{"formula": "C", "sg": "Fd-3m", "case": "Os_C center, net magnetization 0 μB (q = 0), 1 μB (q = -1)", "xc": "DD-r2SCAN", "acceptor ionization energy (0/−) [eV]": 5.25, "(0/−) defect level below the bottom of the conduction band [eV]": 0.34}
{"formula": "gas-phase reaction Ir(acac)3 → Ir(acac)2(CH3) + CH3C(O)CHCO", "case": "acac: acetylacetonate", "xc": "ωB97M(2)//PBE0-D3(BJ)", "remark": "not checked against measurements", "ΔH_r(T = 298 K) [kJ mol⁻¹]": 227.0}
{"formula": "ScAl", "sg": "Pm-3m", "case": "paired Sc and Al vacancies", "xc": "r2SCAN + transition-state theory with r2SCAN vibrations", "remark": "this method missed its lab check on diffusion in compounds; uses lower magnetic states in which it wasn't relaxed", "log10 D_d (D_d in cm²/s, diffusivity of the defect itself, T = 300 °C)": -13.1}
{"formula": "methylated a-SiO₂ slab modeling SiOCH, bearing 2.8 Si-CH₃ groups and 1.4 OH groups per nm²", "case": "tetrakis(dimethylamido)titanium adsorbed, A = 1.45 nm², P = 10 Pa", "xc": "transition-state theory on rev-vdW-DF2//r2SCAN+rVV10", "remark": "not checked against measurements; one patch of a glass that a learned potential made; the slab may have a lower form", "log10 θ_eq of the intact molecule at 250 °C, neglecting reactions": -7.7}
{"formula": "gas-phase ion-pair formation e⁻ + Sn(OH)(dmap) → Sn(dmap)⁺ + OH⁻ + e⁻", "case": "dmap: 1-dimethylamino-2-propoxo", "xc": "r2SCAN-D4//ωB97X-D3(BJ)", "remark": "not checked against measurements", "thermochemical reaction threshold ΔE(0 K) [eV]": 7.86}
{"formula": "the reaction CHNH* → CH* + NH* on Co(0001)", "xc": "harmonic transition-state theory on r2SCAN+rVV10//rev-vdW-DF2", "remark": "the same calculation in rev-vdW-DF2 missed its lab check on barriers; the saddle has no imaginary mode on a rigid slab", "log10 of the rate constant of the forward reaction in s⁻¹ at 200 °C": 2.4, "log10 of the rate constant of the forward reaction in s⁻¹ at 300 °C": 4.3, "log10 of the rate constant of the forward reaction in s⁻¹ at 400 °C": 5.6, "lg(k_rev/s⁻¹) at 300 °C, site-normalised, unit coverages": 4.2}
{"formula": "gas-phase oxidative addition of N₂H₄ to RhCl(CO)₂ to form Rh(NH₂)₂Cl(CO)₂", "xc": "CCSD(T)//ωB97X-D3(BJ)", "remark": "the same calculation in ωB97M-V missed its lab check on transition metals' reaction enthalpies", "ΔH_r(T = 298 K) [kJ mol⁻¹]": -50.3}
{"formula": "the gas-phase ion-pair formation e⁻ + AsMe2Ph → AsMePh⁺ + CH3⁻ + e⁻", "xc": "ωB97M-V//ωB97X-D3(BJ)", "remark": "not checked against measurements", "thermochemical reaction threshold ΔE(0 K) [eV]": 9.80}
{"formula": "gas-phase dissociative attachment (e + C₂H₃F → CH₂⁻ + CHF)", "case": "parent molecule: fluoroethylene", "xc": "B2GP-PLYP-D3(BJ)//ωB97X-D3(BJ)", "remark": "not checked against measurements", "thermochemical reaction threshold ΔE(0 K) [eV]": 6.41}
{"formula": "amorphous InGaZnO₄", "case": "Zn atom (neighbours O at 1.91, 2.03, 2.03 and 2.10 Å; H at 1.78 Å; nearest metal Zn at 2.93 Å; 1.78 Å from the defect) at interstitial H (charge 0; as H on metal; nearest metals Zn at 1.8 Å, Zn at 2.7 Å, Ga at 3.0 Å, Ga at 3.3 Å and Ga at 3.3 Å)", "xc": "LAK on r2SCAN geometries", "remark": "a learned potential made the glass; the isotropic part lacks core polarization; this form is never the stable one in HSE06", "isotropic ⁶⁷Zn hyperfine coupling constant [MHz]": -40.0, "principal ⁶⁷Zn hyperfine coupling constant of smallest magnitude [MHz]": -18.6, "⁶⁷Zn hyperfine principal value (intermediate in magnitude) [MHz]": -46.5, "⁶⁷Zn hyperfine principal value (largest in magnitude) [MHz]": -54.9}
{"formula": "(benzene)(1,3-cyclohexadiene)ruthenium adsorbed on hydroxylated α-Al2O3(0001), with 15.3 bridging OH per nm²", "case": "not dissociated, surface concentration 0.73E14 cm-2", "xc": "r2SCAN+rVV10", "d_min(Ru_ads···H_surf), nonbonded [Å]": 3.06, "largest change in ruthenium-carbon bond length on adsorption [Å]": 0.054, "largest C-C bond length change upon adsorption [Å]": -0.013}
{"formula": "wurtzite AlN co-doped with Ca (12.5% of cation sites) and Ti (12.5% of cation sites)", "case": "fully relaxed Al₃₆Ca₆Ti₆N₄₈ supercell, one special quasi-random structure", "xc": "r2SCAN+rVV10", "mean BEC of N perpendicular to c [e]": -2.67, "mean Z*_zz of N (z ∥ c) [e]": -2.81}
{"formula": "gas-phase dissociative ionization e⁻ + GaMe(NH2) → Ga(NH2) + CH3⁺ + 2 e⁻", "xc": "CCSD(T)//ωB97X-D3(BJ)", "remark": "not checked against measurements", "thermochemical reaction threshold ΔE(0 K) [eV]": 10.88}
{"formula": "GeO2", "sg": "P42/mnm", "case": "slip by [10-1] on (101), between atomic planes 0.74 Å apart", "xc": "HSE06 on r2SCAN geometries", "remark": "not checked against measurements", "unstable SFE with both in-plane and out-of-plane relaxation [mJ/m²]": 3013}
{"formula": "F_O in the TiN(111)–m-HfO₂(001)–TiN(111) capacitor stack", "case": "interface #1, 2.2 Å from the electrode's outermost atomic layer, first shell of 2 Hf and 1 Ti, 6.3×10¹³/cm²", "xc": "PBEsol", "remark": "one site in one model; the oxide holds a little charge at the Fermi level; only its sign was checked against measurements", "electron Schottky barrier shift (positive if the effective work function rises) [eV]": -0.06}
{"formula": "gas-phase reaction TiMe4 + NH3 → TiMe3(NH2) + CH4", "xc": "PBE0-D3(BJ)", "remark": "not checked against measurements; the barrier from the reactants' complex may be much higher", "apparent enthalpy barrier of the single step at 298 K, relative to infinitely separated reactants [kJ mol⁻¹]": 45.0, "activation entropy ΔS‡ at 298 K and 1 bar, elementary step, referenced to the isolated reactants [J/(mol K)]": -148}
{"formula": "gaseous FeCl(CO)4", "case": "name: tetracarbonylchloroiron", "xc": "B2GP-PLYP-D3(BJ)//ωB97X-D3(BJ)", "remark": "not checked against measurements", "vertical ionization energy [eV]": 9.08}
{"formula": "gas-phase reaction RhCl3 → RhCl2 + Cl", "xc": "ωB97M-V//PBE0-D3(BJ)", "remark": "not checked against measurements; unsure, as CCSD(T) disagrees; a ground state's spin is unsure", "ΔH_r(T = 298 K) [kJ mol⁻¹]": 190.3}
{"formula": "Ag on Ti's site in amorphous Ti35Al15N50", "case": "mean over sites", "xc": "RPBE on r2SCAN geometries", "remark": "not checked against measurements; a learned potential made the glass; only 1 site gave a value; sites were chosen for an easy hop of the host's atom", "binding energy to a neighboring Ti vacancy (positive = attractive) [eV]": 0.44, "hopping barrier to a neighbouring vacant Ti site [eV]": 0.68}
{"formula": "the aqueous conversion of [In(CH4N2O)(H2O)5]³⁺ (octahedral, singlet, ligand bound by 1 carbonyl O) to [In(CH4N2O)(H2O)6]³⁺ (pentagonal bipyramidal, singlet, ligand bound by 1 carbonyl O)", "case": "balanced by liquid water; ligand, in any protonation state: urea", "xc": "r2SCAN-D4/SMD//B3LYP-D4 with no outer waters", "remark": "not checked against measurements", "standard Gibbs energy change (ΔG°, 25 °C) [kJ mol⁻¹]": 13.2}
{"formula": "one Ag atom on free-standing monolayer 1H-MoS2 with a vacancy of one Mo and three of its S neighbours (cut from the upper face)", "case": "where it lands from above, in a periodic sheet of 77 atoms", "xc": "HSE06+rVV10 on r2SCAN+rVV10 geometries", "HOMO energy relative to the vacuum level on the atom's side [eV]": -5.89, "E_LUMO − E_vac (atom side) [eV]": -4.90}
{"formula": "AgCl(100) facet", "case": "reaction Ag* + Cl* + HNMe2(g) → Ag vacancy + Ag(NMe2)(g) + HCl(g) at a top Ag atom (originally bonded to 4 Cl), in-plane supercell area: 1.81 nm2", "xc": "RPBE//r2SCAN+rVV10", "remark": "r2SCAN+rVV10 missed its lab check on which materials etch; the whole slab distorted, so it may not be the real surface", "overall ΔE per removed atom [eV]": 2.54}
{"formula": "the gas-phase reaction SiH3(NiPr2) → SiH(NiPr2) + H2", "xc": "ωB97M-V//PBE0-D3(BJ)", "298 K reaction enthalpy [kJ mol⁻¹]": 145.2, "reaction Gibbs energy, Δ_rG, at T = 298 K and p = 1 bar [kJ mol⁻¹]": 114, "reaction Gibbs energy, Δ_rG, at T = 500 K and p = 1 bar [kJ mol⁻¹]": 91, "reaction Gibbs energy, Δ_rG, at T = 700 K and p = 1 bar [kJ mol⁻¹]": 67}
{"formula": "Si(CH₃)₃–CH₃ + OH⁻(aq) (Si–C cleavage, low-k SiCOH cluster model)", "case": "extra explicit H2O: 3, etchant: 1 mol/L, pathway: direct, no adduct", "xc": "B3LYP-D4/C-PCM", "remark": "this method missed its lab check; B3LYP-D4 and ωB97M-V disagree, so the saddle may be misplaced", "rise in G at 25 °C evaluated between the same two points as the ωB97M-V barrier [kJ mol⁻¹]": 204.9}